r²SCAN gives a (10-10) slab of AuPd2InSn2 (thickness: approx. 12 Å, indexing: ordered cell) a D(E) averaged from about 0.2 eV below to about 0.2 eV above EF of 0.357 states/eV per atom.
GGA-PBEsol predicts that ε-Ti2N(110) (6.9-Å-thick slab) has a D(E) averaged from about 0.2 eV below to about 0.2 eV above EF of 0.909 states/eV per atom.
HISS predicts that NbCuAl(100) (I4mm) (4.3-Å-thick slab) has a D(E) averaged from about 0.2 eV below to about 0.2 eV above EF of 0.364 states/eV per atom.
HSE predicts that a (100) slab of Ni3Ge (ca. 9 Å thick, outermost nickel exchanged for palladium) has a D(E) averaged from about 0.2 eV below to about 0.2 eV above EF of 0.350 states/eV per atom.
GGA-PBEsol predicts that the (101) surface of CoNbGe2 (P4/nmm) (13.5 Å film) has a D(E) averaged from about 0.2 eV below to about 0.2 eV above EF of 0.581 states/eV per atom.
GGA-PBEsol gives Pd3CuZn(010) (Cmcm) (8.3-Å-thick slab) a D(E) averaged from about 0.2 eV below to about 0.2 eV above EF of 0.528 states/eV per atom.
r²SCAN predicts that Zr2InAl(110) (P4/mmm) (8.6-Å-thick slab) has a D(E) averaged from about 0.2 eV below to about 0.2 eV above EF of 0.814 states/eV per atom.
BEEF-vdW gives half-Heusler HoPdBi a D(E) averaged from about 0.2 eV below to about 0.2 eV above EF of 2.654 states/eV per atom, a Fermi velocity averaged over the Fermi surface of 0.899 10⁵ m/s, a spin polarization near EF of -83.40 % and a maximum local spin moment of 3.453 μB.
GGA-PBEsol predicts that zircon-type GdCrO4(110) (5.1-Å-thick slab) has a D(E) averaged from about 0.2 eV below to about 0.2 eV above EF of 0.561 states/eV per atom, a spin polarization near EF of 99.83 % and a maximum local spin moment of 6.854 μB.
HSE gives a (101) slab of TaIr (thickness ≈ 11 Å, indexed as {210} in the underlying cubic cell, Pd substituted for the outermost Ir) a D(E) averaged from about 0.2 eV below to about 0.2 eV above EF of 0.541 states/eV per atom.
r²SCAN predicts that the (110) surface of Nb5Mo (P4/mmm) (9.2 Å film) has a D(E) averaged from about 0.2 eV below to about 0.2 eV above EF of 1.093 states/eV per atom.
r²SCAN gives NbNiSi(100) (P4/nmm) (3.5-Å-thick slab) a D(E) averaged from about 0.2 eV below to about 0.2 eV above EF of 0.752 states/eV per atom.
GGA-PBEsol gives CoPdNi3(11-20) (R3m) (5.1-Å-thick slab) a D(E) averaged from about 0.2 eV below to about 0.2 eV above EF of 1.538 states/eV per atom, a spin polarization near EF of -80.01 % and a maximum local spin moment of 1.958 μB.
MVS predicts that Ru2NiAl2(110) (I4mm) (6.2-Å-thick slab) has a D(E) averaged from about 0.2 eV below to about 0.2 eV above EF of 1.079 states/eV per atom.
vdW-DF3-opt2 predicts that NbRh5In4(101) (P4/mmm) (11.9-Å-thick slab) has a D(E) averaged from about 0.2 eV below to about 0.2 eV above EF of 0.600 states/eV per atom.
DFT-LDA gives CaPdNiP2(100) (I-4m2) (6.0-Å-thick slab) a D(E) averaged from about 0.2 eV below to about 0.2 eV above EF of 0.449 states/eV per atom.
GGA-PBEsol predicts that a (100) slab of VGeSb (~7 Å thick, indexed on the ordered crystal's axes, outermost V replaced by Nb) has a D(E) averaged from about 0.2 eV below to about 0.2 eV above EF of 0.856 states/eV per atom, a spin polarization near EF of -0.20 % and a maximum local spin moment of 0.115 μB.
HSE gives Cu3In2 (P-3m1) a D(E) averaged from about 0.2 eV below to about 0.2 eV above EF of 0.201 states/eV per atom.
MS-B86bl gives Co5Pd (P4/mmm) a D(E) averaged from about 0.2 eV below to about 0.2 eV above EF of 0.732 states/eV per atom, a spin polarization near EF of -59.93 % and a maximum local spin moment of 1.903 μB.
GGA-PBEsol predicts that Hf2RhZn(110) (P4/mmm) (4.6-Å-thick slab) (remark: doubtful) has a D(E) averaged from about 0.2 eV below to about 0.2 eV above EF of 1.344 states/eV per atom.
DFT-LDA gives the (100) surface of BaCa (P4/nmm) (9.3 Å film) a D(E) averaged from about 0.2 eV below to about 0.2 eV above EF of 1.098 states/eV per atom.
AM05 predicts that YNi2Ga(11-20) (R-3m) (12.3-Å-thick slab) has a D(E) averaged from about 0.2 eV below to about 0.2 eV above EF of 0.718 states/eV per atom.
HSE12s gives VCo3Ga2 (P4/mmm) a D(E) averaged from about 0.2 eV below to about 0.2 eV above EF of 0.415 states/eV per atom.
GGA-PBEsol gives TiNiGe2(101) (P4/nmm) (10.1-Å-thick slab) a D(E) averaged from about 0.2 eV below to about 0.2 eV above EF of 0.705 states/eV per atom.
r²SCAN+SOC gives Sc3Sb2S (P-3m1) a D(E) averaged from about 0.2 eV below to about 0.2 eV above EF of 0.334 states/eV per atom.
HSE predicts that ScHf2N3 (P-3m1) has a D(E) averaged from about 0.2 eV below to about 0.2 eV above EF of 0.202 states/eV per atom.
rev-vdW-DF2 gives the (11-20) surface of Cu2SnP2 (P-3m1) (7.6 Å film) a D(E) averaged from about 0.2 eV below to about 0.2 eV above EF of 0.471 states/eV per atom.
GGA-PBEsol predicts that BaPt4Si4(100) (I4/m) (16.9-Å-thick slab) has a D(E) averaged from about 0.2 eV below to about 0.2 eV above EF of 0.347 states/eV per atom.
r²SCAN gives TlFeSe2 (C2/m) (remark: not the ground state; doubtful) a D(E) averaged from about 0.2 eV below to about 0.2 eV above EF of 0.670 states/eV per atom.
r²SCAN predicts that Sc2SiTe(10-10) (R-3m) (6.8-Å-thick slab) has a D(E) averaged from about 0.2 eV below to about 0.2 eV above EF of 0.767 states/eV per atom.
r²SCAN gives CoNiCu2(11-20) (P-6m2) (4.9-Å-thick slab) a D(E) averaged from about 0.2 eV below to about 0.2 eV above EF of 0.669 states/eV per atom, a spin polarization near EF of -50.62 % and a maximum local spin moment of 2.118 μB.
MS0 predicts that Pd2NiTe4 (C2/m) has a D(E) averaged from about 0.2 eV below to about 0.2 eV above EF of 0.525 states/eV per atom.